According to r2SCAN, a neutral In vacancy in ordered In$_{0.5}$Al$_{0.5}$Sb in P$\bar{4}$m2 (32-atom supercell) has a mean outward NN displacement Δr around the defect of -0.359 Å and a max. displacement of host atoms of 0.399 Å.

At the r2SCAN level, a neutral S-on-Cu antisite defect in Sr$_2$Cu$_2$SSeF$_2$ in P4mm (32-atom supercell) shows a mean outward NN displacement Δr around the defect of 0.164 Å and a max. displacement of host atoms of 0.782 Å.

At the r2SCAN level, a neutral P-on-Ga antisite defect (site 7 of 8) in ordered GaP$_{0.625}$Sb$_{0.375}$ in Pm (32-atom supercell) shows a mean outward NN displacement Δr around the defect of 0.092 Å and a max. displacement of host atoms of 0.276 Å.

According to r2SCAN, a neutral Ir-on-Al antisite defect in Mg$_2$IrAl$_3$ in P6$_3$/mmc (36-atom supercell) has a mean outward NN displacement Δr around the defect of -0.019 Å and a max. displacement of host atoms of 0.161 Å.

At the r2SCAN level, a neutral Pt vacancy (site 1 of 7) in Pt$_{11}$In$_5$ in P2/m (32-atom supercell) shows a mean outward NN displacement Δr around the defect of -0.047 Å and a max. displacement of host atoms of 0.163 Å.

At the r2SCAN+rVV10 level, a neutral Pb vacancy (next to 5 S) in Pb$_6$S$_4$SeTe in Cm (36-atom supercell) shows a mean outward NN displacement Δr around the defect of 0.176 Å and a max. displacement of host atoms of 0.330 Å.

At the r2SCAN level, a neutral Se vacancy (site 7 of 7) in MgZn$_6$Se$_7$ in R3m (42-atom supercell) shows a mean outward NN displacement Δr around the defect of -0.299 Å and a max. displacement of host atoms of 0.632 Å.

According to r2SCAN, a neutral Ca-on-Pd antisite defect in CaPd$_2$In$_7$ in I4/mmm (30-atom supercell) has a mean outward NN displacement Δr around the defect of 0.206 Å and a max. displacement of host atoms of 0.403 Å.

According to r2SCAN, a neutral Sc vacancy (next to 8 Mg and 6 Sc) in CaMg$_5$Sc$_4$ in P4/mmm (40-atom supercell) has a mean outward NN displacement Δr around the defect of -0.078 Å and a max. displacement of host atoms of 0.207 Å.

According to r2SCAN, a neutral Sb vacancy (next to 4 Ga) in Ga$_5$Al$_2$As$_5$Sb$_2$ in Cm (42-atom supercell) has a mean outward NN displacement Δr around the defect of -0.295 Å and a max. displacement of host atoms of 0.791 Å.

According to PBEsol, a neutral Cu-on-Se antisite defect (next to 3 Cu and 1 Ge) in TiCu$_6$GeSe$_8$ in I$\bar{4}$m2 (32-atom supercell) has a mean outward NN displacement Δr around the defect of 0.099 Å and a max. displacement of host atoms of 0.291 Å.

According to r2SCAN, a neutral S-on-As antisite defect in Mo$_2$AsS$_2$ in P$\bar{1}$ (30-atom supercell) has a mean outward NN displacement Δr around the defect of 0.021 Å and a max. displacement of host atoms of 0.133 Å.

At the r2SCAN level, a neutral Cu vacancy in Hf2FeCu in Fm-3m (32-atom cell) shows a mean outward NN displacement Δr around the defect of -0.066 Å and a max. displacement of host atoms of 0.066 Å.

According to r2SCAN, a neutral Ga vacancy (site 4 of 5) in In2Ga5P4As3 in Cm (28-atom cell) has a mean outward NN displacement Δr around the defect of -0.118 Å and a max. displacement of host atoms of 0.228 Å.

At the r2SCAN level, a neutral F vacancy in Rb$_2$SiH$_5$F in I4mm (36-atom supercell) shows a mean outward NN displacement Δr around the defect of -0.106 Å and a max. displacement of host atoms of 0.117 Å.

At the r2SCAN level, a neutral Pt-on-Ge antisite defect in NbPtGe in P$\bar{6}$m2 (36-atom supercell) shows a mean outward NN displacement Δr around the defect of 0.113 Å and a max. displacement of host atoms of 0.284 Å.